| formula | case | theory | remark | result |
|---|---|---|---|---|
| wurtzite AlN in which Si replaces 2.08% of the cations and C replaces 2.08% of the anions | σ = 0, single SQS configuration, Al47SiCN47 | r²SCAN+rVV10 | - | effective coordination number of C 3.8; average first-shell bond length of C 1.881 Å |
| reaction 3 Ir(C2H4)2Cp(g) + 5 SiH3CH3(g) → Ir3Si5(s) + 3 CpH(g) + 17/2 C2H4(g) + 17/2 H2(g) | - | ωB97M(2) with measured sublimation enthalpies and rev-vdW-DF2's formation energy of the solid | the same calculation in ωB97M-V missed its lab check | reaction enthalpy at 298 K 1.44 eV |
| unsupported w-GaN(0001) film (P6_3mc, 3 cation layers) | 2×2 cell, with 1 × (N³⁻ added on the positive face and N³⁻ taken off on the negative face) per 35 Å² cell | r²SCAN+rVV10 | not checked against measurements | bond length averaged over cation layer 1 counting inward from the face toward which the polarization points 1.965 Å; bond length averaged over cation layer 2 counting inward from the face toward which the polarization points 1.949 Å; bond length averaged over cation layer 3 counting inward from the face toward which the polarization points 1.885 Å |
| gas-phase reaction B(NH2)(NMe2)2 → B(NMe2)2 + NH2 | - | ωB97M(2)//PBE0-D3(BJ) | not checked against measurements | bond dissociation enthalpy at 298 K 518.9 kJ mol⁻¹ |